Calculated properties

When a strontium-for-beryllium substitution (Sr_Be) in wurtzite BeO (dopant-favourable growth limit, (Δμ_Sr, Δμ_Be) = (-0.1, -0.05) eV with respect to the elements) is calculated with r²SCAN with HSE06 band edges + a polaron self-interaction correction (remark: not converged with the cell's size; not checked against measurements), the charge-state +1 formation energy (E_F at the VB maximum) is 4.21 eV.

We ran HSE on a defect pair of a scandium-for-zirconium substitution and a tantalum-for-zirconium substitution (Sc_Zr–Ta_Zr) in monoclinic ZrO2 (charge -1, spin 1/2, about C1 symmetry, nucleus: Sc with 7 O at 2.07 to 2.36 Å, part of the defect, 3.27 Å from the atom with the most spin) (remark: transition-metal guests' couplings missed their lab check) and found that its smallest-magnitude principal value of the ⁴⁵Sc hyperfine tensor is 3.76 MHz, its intermediate-magnitude principal value of the ⁴⁵Sc hyperfine tensor is 4.29 MHz, its largest-magnitude principal value of the ⁴⁵Sc hyperfine tensor is 5.83 MHz and its core-polarisation contribution to A_iso(⁴⁵Sc) is -0.16 MHz.

We ran RPBE at r²SCAN's lattice on interstitial C in 3C-SiC [F-43m] (3C polytype, charge +1, D2 but nearly D2d symmetry, local vibrational mode: the only one, mainly a stretch of C-C) and found that its harmonic wavenumber is 1556 cm⁻¹.

When a zinc-for-titanium substitution (Zn_Ti) in tetragonal TiSrO3 [I4/mcm] (total magnetic moment 0 μB for q = 0 and 1 μB for q = -1) is calculated with HISS (remark: one charge is never the lowest (negative U); one vibration describes it poorly; depends on the cell's size; may include a distortion of the host itself; from an extrapolated curve; such values missed their lab check), the S_HR in charge state 0, from the geometry of charge state -1 is 61 and the S_HR in charge state -1, from the geometry of charge state 0 is 160.

When a Ga atom (neighbours O at 1.86, 1.87 and 1.88 Å; H at 1.58 Å; nearest metal Ga at 3.03 Å; 1.58 Å from the defect) at an O vacancy holding one H (charge -1; as H on metal; the missing O was bonded to 1 In and 2 Ga; nearest metals Ga at 1.8 Å, Ga at 2.0 Å, In at 2.5 Å, Zn at 3.3 Å and Ga at 3.4 Å) in a-In–Ga–Zn–O with cation ratio In:Ga:Zn = 1:4:1 is calculated with LAK ΔSCF on r²SCAN geometries (remark: not checked against measurements; a learned potential made the glass; it may ionize in a larger cell; metals trap two of the electrons, and in HSE06 such forms are almost never as stable as charge +1; without the cell's charged background, about 0.2 eV higher per unit of positive charge), the Ga 2p XPS binding energy shift vs. the mean over Ga atoms in the defect-free film is 0.14 eV.

When a C atom (bonded to 3 H and O) of intact adsorbed MeOH on (2×2) adatom and rest-atom reconstruction of bare Si(111) (0.65 nm⁻² coverage) is calculated with PBEsol ΔSCF on r²SCAN+rVV10 geometries (remark: the real surface's full reconstruction is left out; less sure, as electrons probably drifted into a level that the hole pulls down), the E_B(C 1s) (adsorbate-free surface E_vac = 0, calibrated to one experimental line) is 292.38 eV.

When an ordered monolayer of the carboxylic acid C12H22O2 (R-COOH → RCOO* + H*, R = undec-10-enyl, H* on a surface anion) on clean (101) facet of anatase-phase TiO2 is calculated with BEEF-vdW on rev-vdW-DF2 geometries (remark: not checked against measurements; a small difference, which magnifies errors), the grafting energy per additional molecule between grafting densities of 2.58 and 3.45 nm⁻² (negative = favourable) is -2.0 eV and the grafting energy per additional molecule between grafting densities of 3.45 and 5.17 nm⁻² (negative = favourable) is -0.7 eV.

We ran r²SCAN on Ti-site Re at the energy barrier top for 1/3[-12-10] shear on (10-10) in Ti [P63/mmc] (remark: this method probably overstates the magnetism) and found that its μ(Re) at the nearest site to the fault plane is 0.03 Bohr magnetons and its magnetic moment of the rhenium atom at a site remote from the fault plane is 0.00 Bohr magnetons.